## MnIn(PO4)2 (P-1)
r2SCAN+U results
formation energy from the elements: -2.34 eV per atom

## BaPb3 (Pm-3m), spin-unpolarized
r2SCAN+rVV10 results
formation energy from the elements: -0.47 eV per atom
measured: BaPb3 (R-3m): formation enthalpy = -42 kcal/mol (298 K)

## V4AlC3 MAX phase
r²SCAN results
formation energy from the elements: -0.61 eV per atom

## Rh7In3 (C2/m)
r²SCAN results
formation energy from the elements: -0.22 eV per atom

## BaCdO2 (P3121)
r2SCAN+U results
formation energy from the elements: -2.06 eV per atom

## Mo3SClF23 (I4mm)
optB86b-vdW results
formation energy from the elements: -2.31 eV per atom

## Li5AuO4 (C2/m)
r²SCAN results
formation energy from the elements: -1.66 eV per atom

## Ca2Si3O8 (P21/c)
r²SCAN results
formation energy from the elements: -3.17 eV per atom

## Sc2Al2C3 (R-3m)
r²SCAN results
formation energy from the elements: -0.60 eV per atom

## Ti2TaW2C5 (P6_3/mmc)
r²SCAN results
formation energy from the elements: -0.56 eV per atom

## Zn24S23 (Cm)
r²SCAN results
formation energy from the elements: -0.92 eV per atom

## Al3Si2AsS2 (P3m1)
HSE results
formation energy from the elements: -0.61 eV per atom